First-principles data

| crystal | space group | case | functional | remark | result |
|---|---|---|---|---|---|
| epsilon-Bi2O3 | - | point defect Cl_O, site 8e at 0.13 0.06 0.83 | r2SCAN with HSE06 band edges | - | emission bandwidth at room temperature for hole capture by a center of charge 0 0.52 eV |
| (110) monoclinic Ag2TiO3 surface | C2/c, #15 | Ag termination above O and TiO, from the bulk band edges | DFT-r2SCAN | - | ionization energy 5.68 eV |
| (01-12) rhombohedral FeIn(BO3)2 surface | R-3, #148 | a half layer of B2O2 termination above 2 O, from the bulk band edges | r2SCAN+U | - | EA 5.28 eV |
| (10-10) hexagonal Mg3Ir surface | P6_3cm, #185 | Mg termination above MgIr, Mg and Mg3Ir | DFT-r2SCAN | - | E_surf 1.18 J/m2 |
| rhombohedral Cu3MgFe2O8 | R-3m, #166 | point defect V_O^0, site 6c at 0 0 0.25, O-rich | r2SCAN+U | - | formation energy before relaxation 2.54 eV; variation of the total magnetic moment 0.0 μ_B |
| monoclinic Ba2WO3F4 | Cc, #9 | point defect V_F, site 4a at 0.32 0.46 0.06, in the growth that favours it most | r2SCAN with HSE06 band edges | further charges may be stable | formation energy (charge +1, Fermi level at VBM) -3.70 eV; formation energy (charge 0, Fermi level at VBM) 0.53 eV |
| perovskite SrIrO3 | - | - | DFT-r2SCAN | - | minimum iridium–oxygen bond distance d_min 2.02 Å; minimum strontium–oxygen bond distance d_min 2.43 Å |
| SrZnSn(PO4)2 | P-1 | O vacancy, site 2i at 0.17 0.49 0.39, in the growth that favours it most | r2SCAN with HSE06 band edges | further charges may be stable | formation energy (charge +2, Fermi level at VBM) -1.86 eV; formation energy (charge +1, Fermi level at VBM) 0.59 eV; formation energy (charge 0, Fermi level at VBM) 1.87 eV |